DFT (r2SCAN) gives orthorhombic Ag₂Co₂La₇ (Imm2, No. 44) a colour CIELAB (L*) of 82, a colour CIELAB (a*) of 1, a colour CIELAB (b*) of 3 and a colour CIELAB (C*) of 3.
DFT (r2SCAN) predicts that tetragonal Ir₈Fe (I4/mmm, No. 139) has a unscreened plasma energy of free electrons of 5.46 eV, a least unscreened plasma energy over polarisations of 5.41 eV, a plasmonic quality −ε1/ε2 at 633 nm of 0.55, a sunlight absorbed by an opaque piece of 22 %, a daylight through a 10 nm film of 9 % and a width of hyperbolic range of 0.00 eV.
r²SCAN+U predicts that orthorhombic W₃UO₁₁ (Pmma, No. 51) has a computed band gap of 0.00 eV.
DFT (r2SCAN) gives tetragonal Ga₄AuLa₅ (P4/mmm, No. 123) a bulk modulus of 58 GPa.
DFT (r2SCAN) predicts that trigonal Zn₂CaSrSi₂ (P-3m1, No. 164) has a volume of 22.4 Å³ per atom.
DFT (r2SCAN) gives hexagonal Zr₅Ge₃N (P6₃/mcm, No. 193) a volume of 17.4 Å³ per atom.
r²SCAN+U predicts that Li2CuP2O7 (C2/c) has a field gradient Vzz (Li) of 0.08 ×10²¹ V/m², a field gradient's asymmetry (Li) of 0.80, a quadrupole coupling size (Li) of 0.078 MHz, a highest NQR line (Li) of 0.043 MHz, a field gradient Vzz (Cu) of -12.2 ×10²¹ V/m² and a field gradient's asymmetry (Cu) of 0.02.
DFT (r2SCAN) gives tetragonal Sn₂Zr₃ (P4/mbm, No. 127) a resistivity times mean free path along worst axis of 21.7 ×10⁻¹⁶ Ω m².
DFT (r2SCAN) gives monoclinic Pd₂GeSi (P2₁/m, No. 11) a states at the Fermi level per eV per atom of its element (Pd 4d) of 0.16, a states at the Fermi level per eV per atom of its element (Ge 4s) of 0.070, a states at the Fermi level per eV per atom of its element (Ge 4p) of 0.25 and a states at the Fermi level per eV per atom of its element (Si 3p) of 0.24.
DFT (r2SCAN) gives orthorhombic uranyl dichloride (Pnma, No. 62) a mean Bader basin volume (U) of 15.6 Å³, a mean Bader basin volume (O) of 16.7 Å³ and a mean Bader basin volume (Cl) of 29.1 Å³.
DFT (r2SCAN) predicts that monoclinic OsLaGeSi (P2₁/m, No. 11) has an interband ε2 (3 eV) of 13 and an interband ε2 (5 eV) of 11.
DFT (r2SCAN) gives hexagonal BiPtCa (P6₃mc, No. 186) an absorption of a small sphere in water (400 to 700 nm) of 14 μm²/μm³ and an absorption of a small sphere in water (700 to 1350 nm) of 6.9 μm²/μm³.
DFT (r2SCAN) gives orthorhombic In₂CuBa (Cmcm, No. 63) a states at the Fermi level of 0.42 per eV per atom.
DFT (r2SCAN) predicts that orthorhombic InMg₅Sr₆ (Cmmm, No. 65) has a colour CIELAB (L*) of 83, a colour CIELAB (a*) of -3, a colour CIELAB (b*) of 4 and a colour CIELAB (C*) of 5.
r²SCAN+rVV10 predicts that monoclinic Np₂CeK₃S₆ (C2/m, No. 12) has an energy above hull of 0.0 meV/atom, a cohesive energy of 4.96 eV/atom, a density of 4.68 g/cm³ and a formation energy with spin-orbit coupling of -1.981 eV/atom.
r²SCAN+U gives Sr7Mn4O15 (P21/c) a computed least direct gap slope with log volume of -3.29 eV, a log moment slope with log volume of 0.34 and a hydrostatic bulk modulus of 115 GPa.